First-principles data

Compound  Symmetry  System  Theory  Remark  Result
Cu4TiTe2S2  Fmm2  -  PET-OMAD-S (machine-learned potential)  -  G$_{H}$ 30.14 GPa; VRH-averaged elastic modulus E 79.22 GPa; maximum phonon frequency at Γ (simulation cell) 376.9 cm^-1; excess enthalpy over a mechanical mixture of I-42m Cu$_{4}$TiS$_{4}$ and I-42m Cu$_{4}$TiTe$_{4}$ 33.13 meV per atom; Poisson's ratio from the Hill-averaged bulk and shear moduli 0.314; longitudinal wave velocity of the polycrystalline aggregate 4.374 km s⁻¹
L12 Pd$_{3}$Sn  Pm-3m  +2% biaxial strain in the (110) plane  r2SCAN meta-GGA  -  min. optical phonon freq. at Γ (imag. as negative) 90.94 cm^-1
Sc2O2S  P-3m1  -1.5% uniaxial strain along [0001]  QSGW  -  calculated electronic band gap 4.56 eV
Ga3 Ge2 Pd1 Sc3  P-62m  -  r2SCAN meta-GGA  -  heat of formation -0.78 eV per atom
Bi1 Mg1 O3  R-3  +2% biaxial strain in the (10-10) plane  MACE-MPA-0 (machine-learned potential)  -  E$_{strained}$ − E$_{unstrained}$ 7.533 meV per atom; avg. in-plane stress (+ = tension) 4.243 GPa
Au1 Ga1 Zr1  F-43m  -0.75% uniaxial strain along [001]  r2SCAN+rVV10  -  calculated electronic band gap 0.75 eV
Hf1 Te6 Ti1 Zr1  P3m1  -  r2SCAN+D3(BJ)  -  heat of formation -0.95 eV per atom
In3GaS4Te2  Cm  -  r2SCAN meta-GGA  without LO-TO splitting  highest Γ-point phonon frequency 382 cm^-1
kesterite Cu$_{2}$ZnGeSe$_{4}$  -  -  DFT (PBEsol)  -  min. optical phonon freq. at Γ (imag. as negative) 60.12 cm^-1
Ac1 H1 Na1 Sb1  P-6m2  -  r2SCAN meta-GGA  -  calculated electronic band gap 1.10 eV
GaGe2Bi  I-42d  -  DFT (PBEsol)  -  volume per atom 27.3 A^3/atom
Mn1 Pb1 Pd2  Fm-3m  +2.4% biaxial strain in the (001) plane  TM  doubtful  E$_{strained}$ − E$_{unstrained}$ 2.387 meV per atom
Cd1 Ga2 Ti1  P4/mmm  -  DFT (PBEsol)  -  heat of formation -0.28 eV per atom
Cd1 Cu2 Ge1 Se3 Te1  Cm  -0.5% uniaxial strain along [010]  DFT (PBEsol)  -  calculated electronic band gap 0.00 eV
Ti3Mo3Si4  Amm2  -  DFT (PBEsol)  -  heat of formation -0.67 eV per atom
Be1 Cd1 O2  Pmc2$_{1}$  -  SevenNet-l3i5 (machine-learned potential)  -  relative energy vs. the Pmn21 polymorph -25.84 meV per atom